- germanium in Fd-3m, No. 227, Ge-site Te impurity at the 30-degree Shockley partial dislocation, Burgers vector 1/6⟨112⟩, line along ⟨110⟩, glide plane (111), core structure: glide set, with its core atoms paired along the line, one defect per 16.1 Å of line: r²SCAN nearest-neighbor distance of Te in bulk, q = +2 2.72 angstrom, Löwdin charge of Te in the bulk, charge state +2 0.38 e